{"formula": "gallium arsenide–In0.0625Ga0.9375As0.75P0.25 heterointerface, pseudomorphic on GaAs(001)", "xc": "HSE06+SOC", "conduction band offset (second layer relative to the first layer) [eV]": 0.0507, "valence band offset (first layer relative to the second layer) [eV]": 0.0747, "calculated band gap E_g of the first layer [eV]": 1.30, "calculated band gap E_g of the second layer [eV]": 1.43}